Calculated properties

RuO2 (space group P42/mnm), B trapped at a vacancy of O, B next to 4 O by RPBE on rescaled r2SCAN geometries (remark: not checked against measurements; run without spin, though r2SCAN would give the crystal moments) -> Eb of interstitial B to the vacancy (no ZPE, Eb > 0 for attraction) 0.12 eV, energy released when the vacancy captures an interstitial B atom (positive if exothermic, with r²SCAN zero-point correction) 0.12 eV